{"compound": "tetragonal Cd₃SeTe₂", "space_group": "I4̄m2, no. 119", "system": "neutral V(Se) defect, 30-atom supercell, referenced to the pure elements", "method": "MACE-MPA-0 (machine-learned potential)", "energy of formation [eV]": 2.7}
{"compound": "rock-salt TaC", "space_group": "Fm-3m", "system": "neutral C vacancy, 32-atom cell, Ta-rich", "method": "MACE-MPA-0 (machine-learned potential)", "energy of formation [eV]": -1.0}
{"compound": "trigonal Ga₂AlSb₃", "space_group": "P3m1, no. 156", "system": "neutral V(Al) defect, 24-atom supercell, referenced to the pure elements", "method": "PBE", "remark": "doubtful", "energy of formation [eV]": 2.1}
{"compound": "3R-calcium disilicide", "space_group": "R3̄m, no. 166", "system": "neutral V(Ca) defect, Si-rich limit, 48-atom supercell", "method": "PBE+D3(BJ)", "remark": "doubtful: it includes the strain energy of another functional's geometry", "energy of formation [eV]": 1.6}
{"compound": "trigonal Si₂CGe", "space_group": "P3m1, no. 156", "system": "neutral Hᵢ defect, 32-atom supercell, referenced to the pure elements", "method": "PET-MAD-S 1.6 (machine-learned potential)", "energy of formation [eV]": 1.1}
{"compound": "Al3As2Sb", "space_group": "P3m1", "system": "neutral Sb vacancy (site 2 of 2), 36-atom cell, from the pure elements", "method": "r2SCAN", "remark": "doubtful: it includes the strain energy of another functional's geometry", "energy of formation [eV]": 3.5}
{"compound": "Mg5ZnO6", "space_group": "P2/m", "system": "neutral Mg vacancy (site 2 of 3), 24-atom cell, from the pure elements", "method": "PBE+D3(BJ)", "remark": "doubtful: it includes the strain energy of another functional's geometry", "energy of formation [eV]": 8.6}
{"compound": "hexagonal Mn₃Ir", "space_group": "P6₃/mmc, no. 194", "system": "neutral Ir(Mn) defect, Ir-rich limit, 24-atom supercell", "method": "PBE", "remark": "doubtful: the run may have ended in a false, metastable or unconverged electronic or spin state", "energy of formation [eV]": -0.4}